Computed values

## YLuCu<sub>2</sub>C<sub>2</sub> (Fmmm)
HSE06 results
alloy formation enthalpy from the P42/mmc parent compounds YCuC and LuCuC: 1.696 meV per atom